DFT results

[PET-OMat-S (machine-learned potential)] rhombohedral Na₄PdPt (R-3m): elastic constant C44 = 8.02 GPa, ν_H = 0.341, v_L (polycrystal) = 2.773 km/s, polycrystalline transverse sound velocity = 1.363 km/s, θ_D from the mean sound velocity = 151.9 K
[EAM (force field)] tetragonal Al₅AuW₂ (P4/mmm): elastic constant C44 = 33.08 GPa
[PET-OMat-S (machine-learned potential)] rhombohedral S₇SeSn₄ (R3m): elastic constant C44 = 22.48 GPa
[rigid-ion Morse (force field)] tetragonal O₆SnSr₂Zr (P4/mmm): elastic constant C44 = 79.10 GPa